Simulation summary

PBEsol predicts that Cd4Mg4Se7Te (Pmm2) has a volume per atom of 28 A^3/atom.

LDA gives HfZr₂Se₆ (P3̄m1, trigonal) (remark: doubtful: it relaxed to a cell whose proportions differ from the given one's by over 8%) a volume per atom of 22 A^3/atom.

HSE06+D3 gives C2H4N2O2 (P21/c) a calculated Eg^dir of 4.953 eV and a harmonic average of the effective mass of holes over crystal directions of 2.478 m_e.

PBEsol gives Ac₂SeTeCl₂ (P3̄m1, trigonal) a harmonic average of the effective mass of holes over crystal directions of 0.341 m_e, an isotropic shear modulus μ (Hill approximation) of 15.17 GPa, an E_Hill of 41.71 GPa, an elastic modulus C11 of 91.98 GPa and an elastic modulus C12 of 75.21 GPa.